| Crystal | Space group | Theory | Polycrystalline P-wave velocity [km s⁻¹] | Isotropic aggregate VS [km s⁻¹] | θD^el [K] |
|---|---|---|---|---|---|
| LaAgZn2 intermetallic | #225 | MACE-MPA-0 (machine-learned potential) | 3.397 | 1.472 | 177.9 |